First-principles data

1. cubic yttria (No. 206), Ge_Y–Zr_Y pair, charge -2, on the Y site with 6 O at 2.25 to 2.33 Å and the Y site with 6 O at 2.28 Å: r2SCAN meta-GGA (remark: such values missed their lab check, which had only other elements) average change in yttrium 3d binding energy from its perfect-crystal value for 2 atoms 2.9 Å from the defect center (initial-state approximation) -0.27 eV, Y 3d binding energy shift relative to defect-free bulk in the initial-state approximation (single atom 3.2 Å from the defect centre) -0.62 eV, Y 3d binding energy shift relative to defect-free bulk in the initial-state approximation (single atom 3.9 Å from the defect centre) -0.61 eV, Y 3d binding energy shift relative to defect-free bulk in the initial-state approximation (single atom 4.4 Å from the defect centre) -0.81 eV, Y 3d binding energy shift relative to defect-free bulk in the initial-state approximation (single atom 4.8 Å from the defect centre) -0.60 eV, Y 3d binding energy shift relative to defect-free bulk in the initial-state approximation (single atom 5.4 Å from the defect centre) -0.62 eV